First-principles data

| crystal | space group | case | theory | remark | result |
|---|---|---|---|---|---|
| reaction MoO2I2* + Al* → MoO2I* + AlI* on Mo(321) precovered with 5.4 Al per nm² | - | slab cell with a surface area of 1.11 nm² | harmonic transition-state theory on rev-vdW-DF2 | this method missed its lab check on clean surfaces' barriers; it may split as it lands; may be too fast, as any rise to the separated fragments isn't counted | base-10 logarithm of the per-site forward rate constant in s⁻¹ at 200 °C and unit coverages 11.0; base-10 logarithm of the per-site forward rate constant in s⁻¹ at 300 °C and unit coverages 11.3; base-10 logarithm of the per-site forward rate constant in s⁻¹ at 400 °C and unit coverages 11.5 |
| wurtzite ZnO | - | Sn replacing Zn (SnZn), charge state +1, total spin 1/2, approximate point group C3v | HSE06 hybrid DFT | probably depends on the cell's size | spin population summed over all O atoms 0.57 electrons; spin population summed over all Sn atoms 0.17 electrons; spin population summed over all Zn atoms 0.25 electrons |
| Si2N2O | Cmc21 | Al on Si's site next to a vacancy of O, charge +1, atom: Si with 3 N at 1.65 Å, 2.2 Å from the defect | PBEsol ΔSCF on r2SCAN geometries | such values missed their lab check; the frozen core may make Si's shifts 10 to 20% too large | Si 2p BE shift vs. pristine crystal 1.21 eV |
| gas-phase dissociative ionization e⁻ + EtCOOH → CH2C(O)OH⁺ (rearranged) + CH3 + 2 e⁻ | - | parent molecule: propionic acid | PBE0-D3(BJ)//ωB97X-D3(BJ) | - | Eth (thermochemical, 0 K) 11.94 eV |
| a-SiBCN (8 at.% H, Si28B24N54C8H10 supercell) | - | one He atom, at rest in the deepest energy well of a single cell, centered 3.08 Å from the closest atom of the undisturbed matrix, with a closest contact of 3.08 Å between He and H | r2SCAN+rVV10 | the glass is a bond-switching model | net charge on the He atom by Bader partitioning -0.01 e; max. atomic displ. (host atoms) 0.01 Å; glass strain energy 0.00 eV |
| amorphous In-Ga-Zn oxide (In:Ga:Zn = 10:1:1) | - | O atom (neighbours In at 2.15 Å (which has 6 O), In at 2.22 Å (6 O), In at 2.26 Å (6 O), In at 2.34 Å (5 O); 3.87 Å from the defect) at an O vacancy (charge +2; the missing O was bonded to 3 In and 1 Zn; nearest metals In at 2.5 Å, In at 2.5 Å, In at 2.6 Å, Zn at 2.7 Å and In at 3.3 Å) | r2SCAN with half a core hole | such values missed their lab check; a learned potential made the glass | O K-edge XAS onset shift vs. the same atom in the defect-free structure 0.02 eV; O K-edge absorption centroid shift relative to the same atom without the defect -0.01 eV |
| reaction SiH2I2* → SiH2I* + I* on Ru/Si-terminated CsCl-type RuSi(110) | - | - | RPBE//rev-vdW-DF2 | it probably has a faster way to split; only an estimate, as no saddle converged | reaction barrier measured from the adsorbed reactant 0.22 eV; transition-state level on the energy profile, with the gas-phase reactant as zero -0.58 eV |
| α-cristobalite SiO2(101) slab terminated by 4.9 single Si–OH groups per nm² of surface | - | etch step (*O)2Si(OH)2 + HCOOH(g) → (*O)Si(OCHO)(OH)2 + *OH (HCOOH breaking the Si-O back bond; once the site has reacted with 1 H2O), A_cell = 1.63 nm² | rev-vdW-DF2//r2SCAN+rVV10 | not checked against measurements | reactant adsorption energy (negative if bound) -0.83 eV; energy change on forming the product from the separated reactants 0.05 eV; E(product) − E(separated reactants) at the best site found -0.24 eV |
| clean AlN(000-1) surface with aluminum adatoms in a (2×2) arrangement | - | reaction H2(g) → H* + H* (dissociative adsorption; H goes to the Al adatom and H to the N rest atom) at an adatom and the nearest rest atom (bare Al and bare N), in-plane supercell area 1.00 nm² | r2SCAN+rVV10 | this method missed its lab check on barriers | energy barrier measured from the adsorbed state 0.39 eV; ΔETS with reactants at infinite separation as reference 0.19 eV; barrier for the reverse reaction 2.76 eV |
| ScAl7N8 | Cm | In on Al's site, an ordered alloy, on the 2a site with 4 N neighbours at a mean 1.91 Å | r2SCAN meta-GGA | - | QTAIM charge of the In atom with the defect in the 0 charge state 1.54 e; QTAIM charge of the In atom with the defect in the -1 charge state 1.08 e; QTAIM charge of the In atom with the defect in the -2 charge state 0.56 e |
| α-Al2O3 | R-3c | P replacing O (PO), Δμi = 0 for all elements, relative to the elemental phases | HSE06 hybrid DFT | not checked against measurements | formation energy ΔEf with the Fermi level at the center of the bandgap 10.86 eV; stable charge state q at midgap EF 0.00 e; formation energy at the VBM for charge state +5 -5.00 eV; formation energy at the VBM for charge state +4 -2.77 eV; formation energy at the VBM for charge state +3 0.15 eV; formation energy at the VBM for charge state +1 7.22 eV |
| fcc Ir(110) surface with one N adatom per surface cell | - | surface cell area 125 Å² | LAK + Boltzmann transport | the same calculation in r2SCAN missed its lab check | fraction of drift momentum lost in surface scattering, 1 - p (0 if specular) 0.591; current-direction-averaged slope of film resistivity versus inverse thickness per surface, thick-film limit 4.19 μΩ cm nm; thickness-normalised excess resistivity Δρ·d for one surface of a thick film, current in the [1-10] direction 3.23 μΩ cm nm; thickness-normalised excess resistivity Δρ·d for one surface of a thick film, current in the [001] direction 5.15 μΩ cm nm; cross section for diffuse scattering per defect 13.5 Å²; surface-defect resistivity increase times thickness, referred to the clean surface, per 1 nm⁻² of defects 0.95 μΩ cm nm |
| bare Ru(0001) | - | reaction [C2H3O2]* + Ru(PhEt)(Et-chd) → [C2H3O2]Ru(PhEt)* + Et-chd (Ru(PhEt)(Et-chd) = (1-ethyl-1,4-cyclohexadiene)(ethylbenzene)ruthenium) at a full inhibitor layer of acetic acid (bound by AcOH → C2H3O2* + ½ H2; 7.6 per nm²), 1.57 nm² cell, gas at 10 Pa | transition-state theory on r2SCAN+rVV10 | not checked against measurements; a higher saddle may lie on the way; from a constrained structure, not a true saddle; with estimated vibrations | Arrhenius activation energy of the reaction from the adsorbed state at 250 °C 3.32 eV; log10 of the frequency factor for reaction of the adsorbed molecule in s⁻¹ at 250 °C 15.0; log k (base 10, k in s⁻¹) for the surface reaction from the adsorbed state at 250 °C -16.9; log10 of the reactive sticking probability at 250 °C -31.9 |
| amorphous oxide of In and Zn in the atomic ratio 1:3 | - | O atom (bonded to 3 In and 1 Zn; 2.76 Å from the defect) at an O vacancy (charge 0; the missing O was bonded to 2 In and 2 Zn; nearest metals In at 1.7 Å, Zn at 2.3 Å, In at 2.5 Å, Zn at 2.6 Å and Zn at 3.1 Å) | HSE06 on r2SCAN geometries | such values missed their lab check; a learned potential made the glass; it may ionize in a larger cell; includes a lasting rearrangement of the glass | electric quadrupole coupling constant C_Q of the O-17 nucleus 2.35 MHz |
| c-Si | - | Fe interstitial (Fe_{i}), under the most favourable growth conditions for the dopant, Δμ_Fe = -0.84 eV relative to the elemental phase | r2SCAN with HSE06 band edges | a lower state may be missing; the defect may not keep this charge in a larger cell | formation energy at the VBM for charge state -1 3.95 eV |
| molybdenum nitride Mo2N | I4_1/amd | Ni replacing N (NiN), chemical potentials bounded by the elemental phases or spontaneous vacancy formation, competing compounds not considered | PBEsol on r2SCAN geometries | not checked against measurements; the host's order may not be its lowest; the perfect host can distort, which makes this less sure | E_sol(Ni), Mo-rich, μ_Ni = E_bulk(Ni) 3.52 eV; E_sol(Ni), N-rich, μ_Ni = E_bulk(Ni) 4.12 eV |
| amorphous oxide of In and Ga in the atomic ratio 1:2 | - | In atom (bonded to 5 O; 3.34 Å from the defect) at interstitial H (charge -1; as H on metal; nearest metals In at 1.8 Å, Ga at 1.9 Å, Ga at 3.2 Å, In at 3.3 Å and Ga at 3.7 Å) | HSE06 on r2SCAN geometries | such values missed their lab check, which had only other elements; a learned potential made the glass; usually not the lowest form at this charge | ¹¹⁵In quadrupolar coupling constant C_Q 147 MHz |
| (Sc, Nb) co-doped monoclinic ZrO2 (P21/c) with 12.5% Sc and 12.5% Nb on the cation sites | - | 0 GPa, Zr24Sc4Nb4O64 quasirandom supercell, single configuration | HSE06 on r2SCAN+rVV10 geometries | not checked against measurements | energy relative to the polar o-phase (Pca2_1) -61.0 meV per formula unit |
| amorphous InGaZnO4 | - | O atom (bonded to 2 In, 1 Ga and 1 Zn; 2.73 Å from the defect) at an O vacancy (charge 0; the missing O was bonded to 1 In, 2 Ga and 1 Zn; nearest metals Ga at 1.5 Å, Ga at 1.7 Å, Zn at 2.2 Å, In at 2.4 Å and Ga at 3.5 Å) | HSE06 on r2SCAN geometries | such values missed their lab check; a learned potential made the glass | electric quadrupole coupling constant C_Q of the O-17 nucleus -1.84 MHz |
| reaction CH3C(CH)OH(a) → CH3C(CH)O(a) + H(a) on RhSi(011) in the MnP structure with Si termination (axes b < a < c) | - | - | r2SCAN+rVV10//rev-vdW-DF2 | the same calculation in rev-vdW-DF2 missed its lab check | reaction barrier measured from the adsorbed reactant 0.46 eV |
| amorphous Si3N4 bearing 4.3 fluorine atoms and 4.3 NH groups per square nanometer | - | reaction RuO4 → RuO4* (with its Ru=O added across a bond of the surface's Si, which opens), at a gas pressure of 10 Pa, in a 1.16 nm² simulation cell | transition-state theory on r2SCAN+rVV10 | this method missed its lab check on sticking probabilities; its edge-sharing tetrahedra may be unusually reactive; one patch of a glass that a learned potential made; the product can fall back, so it assumes a further step that takes 1 s; the slab has a lower form; with estimated vibrations | log10 of the net rate per site in s⁻¹ at 150 °C, ignoring competing reactions -11.3; log10 of the net rate per site in s⁻¹ at 250 °C, ignoring competing reactions -11.7; log10 of the net rate per site in s⁻¹ at 350 °C, ignoring competing reactions -11.9; log10 of the net rate per site in s⁻¹ at 450 °C, ignoring competing reactions -12.1 |
| elementary step Ta(NH)I3* → TaNI3* + H* on the N-terminated (10-11) surface of ε-phase TaN | - | - | harmonic transition-state theory on optB88-vdW//rev-vdW-DF2 | the same calculation in rev-vdW-DF2 missed its lab check on barriers; a reactant or product has no intact minimum; further bonds break past the saddle | log10 kb (s⁻¹ per site, unit coverages) at 300 °C -12.1 |
| clean Cu(111) | - | reaction [CO2]H* + RuO4 → [CO2]ORuO2(OH)* at a full inhibitor layer of HCOOH (bound by HCOOH → CHO2* + ½ H2; 6.7 per nm²), in-plane cell area 1.48 nm² | rev-vdW-DF2//r2SCAN+rVV10 | not checked against measurements | ΔE‡ relative to the separated reactants 0.09 eV; reaction barrier from the adsorbed state 0.99 eV; ΔE, separated reactants → adsorbed products -1.13 eV |
| heavily germanium-doped InAs (F-43m, 1.1×10²¹ dopant atoms/cm³ on 6.25% of the arsenic sites) | - | neutral dopant repeated periodically, cell clamped at the dopant-free r2SCAN+rVV10 lattice, SO coupling ignored | TASK on r2SCAN geometries | the same calculation in HSE06 missed its lab check | theoretical hole-induced band gap change in the pristine host (jellium model, equal carrier density) 0.024 eV; upward shift of the absorption onset energy (pristine host, same hole density, uniform neutralising background) 0.596 eV; optical effective mass m*_opt of the dopant-free host with as many holes and a uniform neutralizing background 0.490 m_e; unscreened intraband plasma energy ħω_p of the undoped host cell charged with an equal number of holes in jellium 1.77 eV |